First-principles data

| Formula | Space group | Theory | τ<sub>e</sub> at 2 eV (G₀W₀) [fs] | G0W0 electron inelastic mean free path at 2 eV [nm] | G0W0 electron inelastic mean free path at 5 eV [nm] | G0W0 hole lifetime at 2 eV [fs] | Inelastic mean free path (IMFP) of 2 eV holes from G₀W₀ [nm] |
|---|---|---|---|---|---|---|---|
| orthorhombic Sc<sub>2</sub>NiS | Cmcm | G0W0 from r²SCAN | 3.5 | 0.89 | 0.3 | 4.0 | 0.5 |